DFT results

We ran TASK on H_i near the a-Al2O3/bixbyite In2O3(001) interface (7.3 Å from interface 1 on the bixbyite In2O3 side, q = +1: bonded to 1 O, q = -1: bonded to 2 In) (remark: one site in one model; one charge is only metastable; its depth differs with its charge; the same calculation in HSE06 missed its lab check) and found that its ε(+1/0) above EV of bixbyite In2O3 is 4.85 eV and its ε(+1/-1) above EV of bixbyite In2O3 is 3.25 eV.